Simulation summary

Within r²SCAN+U, Mg<sub>2</sub>MnAsO<sub>6</sub> (P1) (at T = 600 K) is found to have a lattice thermal conductivity within one 100 nm grain (a) of 5.2 W/(m K), a lattice thermal conductivity within one 100 nm grain (b) of 4.7 W/(m K) and a lattice thermal conductivity within one 100 nm grain (c) of 5.2 W/(m K). Within r2SCAN, RbCdZrF7 (Cmcm) (remark: has imaginary modes) is found to have an electronic permittivity of 2.25, a refractive index of 1.50, a birefringence of 0.021, a reflectance below the gap of 0.040, an electronic polarisability of 11.3 Å³ per formula unit and a highest polar longitudinal frequency of 601 cm-1. Within r²SCAN+U, CuMgCoO<sub>4</sub> (Imma) (at T = 300 K) is found to have a cubic forces at classical thermal displacements percent of harmonic of 15, a four phonon percent of heat carrying phonons scattering of 2 and a tunnelling percent of conductivity of 1. Within r²SCAN+SOC, electrons in Cs2PdI2Cl4 (I4/mmm) (remark: The undoped crystal's own electrons and holes change the coefficient by 10 μV/K or more up to 10¹⁹ per cm³ at 900 K, and the second set's often at heavier doping and lower temperature too. Those values hang on the gap, and on giving electrons and holes the same relaxation time. r2SCAN usually makes a gap too narrow. HSE06 gives these bands a gap of 1.30 eV) is found to have a highest power factor over relaxation time (300 K) of 22 ×10¹⁰ W/(m K² s), a highest power factor over relaxation time (600 K) of 56 ×10¹⁰ W/(m K² s) and a highest power factor over relaxation time (900 K) of 78 ×10¹⁰ W/(m K² s).